formula; space group; system; theory; surface formation energy [J m-2]
K2UOS3; Pnma; (100) surface; r²SCAN; 0.3